* melt-quenched amorphous InGaZnO₄ (quench rate 270 K/ps), O atom (of a hydroxyl; neighbours Ga at 1.85 Å (which has 4 O), In at 2.21 Å (5 O); H at 0.967 Å; 0.97 Å from the defect) at interstitial H (charge +1; as a hydroxyl; nearest metals Ga at 2.5 Å, In at 2.7 Å, Zn at 3.0 Å, In at 3.2 Å and Ga at 3.6 Å), broadened by 1 eV, energy scale aligned to the experimental peak of ZnO: r²SCAN with a full core hole (remark: not checked against measurements; a learned potential made the glass) peak cross-section of the O K-edge absorption (1st of 2 peaks) 1.23 Mb, peak cross-section of the O K-edge absorption (2nd of 2 peaks) 1.05 Mb